Simulation summary

1. rhombohedral Cr2Ti3Hf2N7 (R3m): PET-OMat-S (machine-learned potential) (remark: without LO-TO splitting) ω_max(Γ) 561 cm-1
2. rhombohedral La2PtNi3 (R-3m): PBEsol bulk elastic modulus 129 GPa
3. rhombohedral Y2Al3BN6 (R3): PET-OMat-S (machine-learned potential) (remark: without LO-TO splitting) ω_max(Γ) 1049 cm-1
4. orthorhombic TaCo6Si5 (Cmmm), at a pressure of 6 GPa: PBEsol atomic volume 11 Å³ per atom
5. orthorhombic RuPd4IrSi3 (Amm2): HISS near-Fermi-level density of states (DOS, window half-width ≈ 0.2 eV) 0.338 states/eV per atom
6. rhombohedral Al6BP7 (R3m): r²SCAN+D4 calculated lowest direct band-gap energy E_dir 1.336 eV
7. orthorhombic MnNi5Ga6 (Immm), (001)-plane biaxial strain: +2%: HSE06 (remark: not the ground state; doubtful: it relaxed to a cell whose proportions differ from the given one's by over 8%) magnetic moment per atom 0.4 Bohr magnetons per atom
8. tetragonal La2Y4Li5Cd (I4/mmm): SevenNet-l3i5 (machine-learned potential) elastic stiffness coefficient c44 15.78 GPa, polycrystalline Poisson's ratio ν (Hill average) 0.356, longitudinal sound velocity vl (polycrystalline) 3.442 km s⁻¹, vt (polycrystal) 1.628 km s⁻¹, Debye temperature from elastic constants 181.2 K
9. orthorhombic TaV3Au8 (Immm): PBEsol+DMFT calculated bandgap energy 0.0 eV
10. trigonal NaPtO6I (P312): PBEsol bulk elastic modulus 63 GPa
11. Fe3C (P6322), -2.25% biaxial strain in the (0001) plane: SCAN near-Fermi-level density of states (DOS, window half-width ≈ 0.2 eV) 0.558 states/eV per atom, spin polarization near the Fermi level -32.78 %, largest on-site spin moment 2.289 μ_B
12. hexagonal CaAuAs (P-6m2), +1.2% axial strain in the [1-100] direction: r2SCAN average transverse strain -0.400 %
13. orthorhombic Cr3Fe (Cmcm), (001)-plane biaxial strain: -1.6%: PET-OMat-S (machine-learned potential) ΔE vs. the undeformed cell 6.719 meV per atom, average in-plane stress (σxx + σyy)/2 (tensile > 0) -6.054 GPa
14. La2Rh4GaAl3 (P-4m2): HSE06 bulk elastic modulus 122 GPa
15. Hf2MnRh (P4/mmm): PET-OMat-S (machine-learned potential) atomic volume 16 Å³ per atom
16. rhombohedral AuSnBi (R-3m): HISS near-Fermi-level density of states (DOS, window half-width ≈ 0.2 eV) 0.382 states/eV per atom
17. tetragonal MgMnZn (P4/nmm): PET-OMat-S (machine-learned potential) (remark: doubtful: it relaxed to a cell whose proportions differ from the given one's by over 8%) formation enthalpy 0.0 eV atom⁻¹
18. monoclinic TiMo3W2PtIr (Pm): r2SCAN atomic volume 15 Å³ per atom
19. 2H graphite (C), +1.5% [1-100] uniaxial strain, lateral dimensions fixed: r²SCAN+rVV10 ΔE vs. the undeformed cell 6.467 meV per atom, applied uniaxial stress (σ > 0 for tension) 16.03 GPa
20. orthorhombic CdHgSSe (Ima2), (001) biaxial strain, ε∥ = +3%, ε⊥ = 0: r2SCAN mean nearest-neighbour distance 2.641 angstrom, shortest Hg nearest-neighbour distance 2.635 angstrom, maximum first-shell bond length around mercury 2.716 angstrom
21. Ta2Mn3Ge (R-3m), spins 120° order: AM05 near-Fermi-level density of states (DOS, window half-width ≈ 0.2 eV) 1.442 states/eV per atom, largest on-site spin moment 0.822 μ_B, relative total energy (ferromagnetic start = 0) 54.07 meV per Mn atom
22. PbMg5Se4Te2 (P3m1): B3LYP calculated lowest direct band-gap energy E_dir 2.649 eV
23. monoclinic Nb3Co2Rh (Cm), at a pressure of 6 GPa: r2SCAN near-Fermi-level density of states (DOS, window half-width ≈ 0.4 eV) 0.985 states/eV per atom
24. Hg6S3SeTe2 (Cm): Stillinger-Weber (force field) lowest Γ-point phonon frequency excluding acoustic modes (imaginary reported as negative) 39.73 cm-1